Simulation summary

OH/H-terminated Si(100)-(2×1) (one of each per dimer, all OH on the same side of the dimer row), reaction O-H* + SiH(NMe2)3 → O-SiH(NMe2)2* + HNMe2 (first ligand exchange), 1.18 nm² cell by r2SCAN+rVV10 (remark: this method missed its lab check on barriers) => E$_{act}$ (adsorbed reactants → TS) 0.37 eV, relative energy of the TS (separated reactants = 0) -0.45 eV, reverse activation barrier E$_a$,r with respect to the adsorbed products 1.16 eV, overall energy barrier including desorption (largest rise from any state to a subsequent one) 0.42 eV
amorphous SiO2 with 4.1 OH per nm², reaction BuSH → SBu* + H* (by S-H scission, opening one of the surface's Si-O bonds; BuSH = butanethiol), 1.45 nm² cell by HSE06-D3(BJ)//r2SCAN+rVV10 (remark: r2SCAN+rVV10 missed its lab check on barriers; a lower path may exist; one patch of a glass that a learned potential made; the slab has a lower form) => surface reaction barrier starting from the adsorbed state 1.65 eV, E$_{TS}$ − E(separated reactants) 0.62 eV